Calculations on Co₂CuSn₄ [R3̄m] with PBEsol+DMFT yield a largest long-lived d-shell local moment in the paramagnetic state of 0.143 μ_B, an instantaneous d-shell moment (maximum over sites) of 1.344 μ_B and a quasiparticle mass enhancement factor m*/mb of 1.280.
Calculations on Ru substituting for Cu in chalcopyrite CuGaS2 [I-42d] (1 in 10) with PBEsol+DMFT yield a largest long-lived d-shell local moment in the paramagnetic state of 2.375 μ_B and an instantaneous d-shell moment (maximum over sites) of 2.535 μ_B.
With PBEsol+DMFT, we obtain for CaFe₂Ni₃ [P6/mmm] a largest long-lived d-shell local moment in the paramagnetic state of 2.396 μ_B and an instantaneous d-shell moment (maximum over sites) of 2.623 μ_B.
With PBEsol+DMFT, we obtain for Fe₂CoNi₅ [Cmmm] a largest long-lived d-shell local moment in the paramagnetic state of 2.473 μ_B and an instantaneous d-shell moment (maximum over sites) of 2.718 μ_B.